Formula	Symmetry	Case	Functional	Remark	Net p spin on the atom (in its PAW sphere) [electrons]
monoclinic HfO2	P2_1/c, #14	Lu at the Hf position adjacent to Sn at the Hf position, charge +1, spin 1, about C1 symmetry, nucleus: O with 3 Hf at 2.14 to 2.21 Å and 1 O at 2.26 Å, 4.52 Å from the atom with the most spin	HSE06 hybrid DFT	-	0.507
alpha-Al2O3	R-3c, #167	Ca at the Al position adjacent to a Cu interstitial defect, charge -1, spin 1/2, about C3 symmetry, nucleus: O with 4 Al at 1.83 to 2.02 Å, 4.82 Å from the atom with the most spin, mean of 3 alike	HSE06 hybrid DFT	this charge is never the stable one	0.001